Calculated properties

HfTi2N3 (#129), sulfur incorporated on the nitrogen sublattice (S_N) (next to 6 Ti), 1/24 substitution; DFT-r2SCAN; lattice constant a: 3.100 Å; lattice constant c: 13.15 Å; mean distance from the doped site to its 6 nearest neighbours: 2.365 Å; change in volume per atom: 2.146 %
Co5Pt2Pd (#139), iron incorporated on the cobalt sublattice (Fe_Co) (next to 6 Co, 2 Pd and 4 Pt), 1/20 substitution; DFT-r2SCAN (remark: doubtful: the cells may differ in a second way, such as a distortion that only some of them made, so their differences needn't come from the stated change); lattice constant a: 5.290 Å; lattice constant c: 7.314 Å; change in volume per atom: -0.403 %
GeSiC3 (R-3m); DFT-r2SCAN; lattice constant a: 3.067 Å; lattice constant c: 38.00 Å
PtCu2Al (#119); DFT-r2SCAN; lattice constant a: 3.763 Å; lattice constant c: 7.340 Å
FeIr3 (#221), germanium incorporated on the iron sublattice (Ge_Fe), 1/8 substitution; DFT-r2SCAN; lattice constant a: 3.815 Å; mean distance from the doped site to its 12 nearest neighbours: 2.718 Å; change in volume per atom: 0.296 %
Cd2Zn2SSe3 (#156), arsenic incorporated on the selenium sublattice (As_Se) (next to 4 Zn), 1/12 substitution; DFT-r2SCAN; lattice constant a: 4.099 Å; lattice constant c: 13.66 Å; mean distance from the doped site to its 4 nearest neighbours: 2.445 Å; change in volume per atom: -0.074 %
ScZr3O (#166); DFT-r2SCAN; lattice constant a: 6.435 Å; lattice constant c: 7.885 Å
SrRu2O6 (#193); DFT-PBEsol; lattice constant a: 5.224 Å; lattice constant c: 10.28 Å; density: 5.271 g/cm³; mean distance to the nearest neighbour: 1.991 Å; shortest distance between two atoms: 1.924 Å
molybdenum triboride (#166), carbon incorporated on the boron sublattice (C_B), 1/24 substitution; DFT-r2SCAN; lattice constant a: 5.172 Å; lattice constant c: 9.428 Å; mean distance from the doped site to its 3 nearest neighbours: 1.646 Å; change in volume per atom: -0.417 %
Ba3Nb2S7 (#139), tantalum incorporated on the niobium sublattice (Ta_Nb), 1/4 substitution; DFT-r2SCAN; lattice constant a: 4.840 Å; lattice constant c: 25.52 Å; mean distance from the doped site to its 6 nearest neighbours: 2.431 Å; change in volume per atom: -0.175 %
Sc4Ag2InAl (R-3m); DFT-r2SCAN; lattice constant a: 4.882 Å; lattice constant c: 23.98 Å
Rh2NiAl (#123), iron incorporated on the aluminum sublattice (Fe_Al), 1/8 substitution; DFT-PBEsol; lattice constant a: 4.048 Å; lattice constant c: 3.065 Å; mean distance from the doped site to its 8 nearest neighbours: 2.546 Å; change in volume per atom: -0.046 %
ZnTiSiO5 (Cc); DFT-HSE06; lattice constant a: 7.117 Å; lattice constant b: 8.084 Å; lattice constant c: 7.275 Å
Mg2CrCo3S8 (#166), zinc incorporated on the cobalt sublattice (Zn_Co), 1/6 substitution; DFT-r2SCAN (remark: not the ground state); lattice constant a: 7.007 Å; lattice constant c: 17.24 Å; mean distance from the doped site to its 6 nearest neighbours: 2.460 Å; change in volume per atom: 1.989 %
ordered Nb2W2.5Mo0.5 (#123), tantalum incorporated on the niobium sublattice (Ta_Nb) (site 1 of 2), 12.5% Ta doping; DFT-r2SCAN; lattice constant a: 3.209 Å; lattice constant c: 16.11 Å; mean distance from the doped site to its 8 nearest neighbours: 2.792 Å; change in volume per atom: 0.011 %
Sc3Co2Al4 (#174), gallium incorporated on the aluminum sublattice (Ga_Al) (8-fold site), 1/12 substitution; DFT-r2SCAN; lattice constant a: 7.252 Å; lattice constant c: 3.234 Å; mean distance from the doped site to its 2 nearest neighbours: 2.476 Å; change in volume per atom: -0.264 %
CdHgSSe (#156), phosphorus incorporated on the sulfur sublattice (P_S) (next to 4 Cd), 1/9 substitution; DFT-r2SCAN; lattice constant a: 4.254 Å; lattice constant c: 21.00 Å; mean distance from the doped site to its 4 nearest neighbours: 2.510 Å; change in volume per atom: -0.019 %
Cs3Na3As2 (R-3m); DFT-r2SCAN; lattice constant a: 6.736 Å; lattice constant c: 24.92 Å; density: 3.142 g/cm³; mean distance to the nearest neighbour: 3.192 Å; mean distance from Na to its 2 nearest neighbours: 2.840 Å
ordered AlP0.4As0.6 (#5), selenium incorporated on the arsenic sublattice (Se_As) (site 1 of 2), 16.7% Se doping; DFT-r2SCAN; lattice constant a: 12.48 Å; lattice constant b: 5.597 Å; lattice constant c: 8.830 Å; mean distance from the doped site to its 4 nearest neighbours: 2.541 Å; change in volume per atom: -0.375 %
LaAu2In (#194); DFT-r2SCAN; lattice constant a: 4.850 Å; lattice constant c: 9.371 Å; density: 11.27 g/cm³; mean distance to the nearest neighbour: 2.988 Å; shortest distance between two atoms: 2.927 Å
HgZn5Te6 (P-4m2), Br substituting for Te (site 2 of 3), 1 in 12; DFT-r2SCAN; lattice constant a: 4.375 Å; lattice constant c: 18.82 Å; mean distance from the doped site to its 4 nearest neighbours: 2.767 Å; change in volume per atom: 1.304 %
Al3P2As (#4), silicon incorporated on the phosphorus sublattice (Si_P) (site 2 of 2), 1/16 substitution; DFT-r2SCAN; lattice constant a: 3.920 Å; lattice constant b: 6.462 Å; lattice constant c: 10.35 Å; mean distance from the doped site to its 4 nearest neighbours: 2.433 Å; change in volume per atom: 0.551 %
Ca2MnPd7P3 (#119); DFT-PBEsol; lattice constant a: 4.043 Å; lattice constant c: 26.06 Å
CaPdAgSi2, (100) film, about 10 Å thick; DFT-PBEsol; lattice constant a: 4.210 Å; lattice constant b: 10.01 Å; mean distance to the nearest neighbour: 2.541 Å; height between the outermost atoms: 8.892 Å